First-principles data

PET-OMat-S (machine-learned potential) predicts that NaCu₄SeS₃ (P3m1) (remark: doubtful: the cell and its end members may not have kept one structure) has a ΔE_mix vs. P-3m1 NaCu₄S₄ and P-3m1 NaCu₄Se₄ of -6.253 meV per atom.